{"formula": "MnCo2Ga3 intermetallic", "sg": "P4/mmm", "xc": "DFT-r2SCAN", "B_0 [GPa]": 129}
{"formula": "SrAgAlF6 (strontium silver aluminum fluoride)", "sg": "P-31c", "xc": "DFT-r2SCAN", "B_0 [GPa]": 63}
{"formula": "Sr2LaFe2O7 (strontium lanthanum iron oxide)", "sg": "I4/mmm", "xc": "r2SCAN+U", "B_0 [GPa]": 151}
{"formula": "Pd4BBi", "sg": "C2/c", "xc": "DFT-r2SCAN", "B_0 [GPa]": 132}
{"formula": "Mg2Ga intermetallic", "sg": "P-62c", "xc": "DFT-r2SCAN", "B_0 [GPa]": 52}
{"formula": "Ca4AuInN2 (calcium gold indium nitride)", "sg": "Amm2", "xc": "DFT-r2SCAN", "B_0 [GPa]": 54}
{"formula": "Ba2Au3Ga intermetallic", "sg": "Pmm2", "xc": "DFT-r2SCAN", "B_0 [GPa]": 49}
{"formula": "MnFe7(PO4)8", "sg": "Pm", "xc": "r2SCAN+U", "B_0 [GPa]": 60}
{"formula": "Zr4RhAl intermetallic", "sg": "I422", "xc": "DFT-r2SCAN", "B_0 [GPa]": 121}
{"formula": "K2MgCr2O8·2H2O", "sg": "P-1", "xc": "DFT-r2SCAN", "B_0 [GPa]": 42}
{"formula": "HfZrCu2Ga2 intermetallic", "sg": "P-6m2", "xc": "DFT-r2SCAN", "B_0 [GPa]": 136}
{"formula": "monoclinic V2O3", "experiment": "V2O3 (α-Al2O3 type (trigonal), R-3c): bulk modulus = 168.3 GPa (single crystal, 273 K, adiabatic, Hill average, ultrasonic pulse)", "xc": "r2SCAN+U", "B_0 [GPa]": 216}
{"formula": "CaLaCrWO6", "sg": "Pc", "xc": "r2SCAN+U", "B_0 [GPa]": 188}
{"formula": "Co2GaGe (cobalt gallium germanide)", "sg": "Fm-3m", "xc": "DFT-r2SCAN", "B_0 [GPa]": 182}
{"formula": "EuMn2P2", "sg": "P-3m1", "xc": "DFT-r2SCAN", "B_0 [GPa]": 61}
{"formula": "Mn2MoSe4 (manganese molybdenum selenide)", "sg": "P1", "xc": "DFT-r2SCAN", "B_0 [GPa]": 32}